Formula & Space group & Theory & Calculated gap between occupied and unoccupied bands at the sampled k-points (may overestimate the band gap, reported as 0 below 0.1 eV) [eV] \\
\hline
Cs3Co2F9 & P6_3/mmc, No. 194 & r²SCAN & 0.87 \\